DFT results

Crystal  Space group  Functional  Result
RbCdAs  P63/mmc, hexagonal  r²SCAN+rVV10  theoretical band gap 0.19 eV
ZrTaSi  Pnma, orthorhombic  DFT (PBE)  E_f -0.74 eV per atom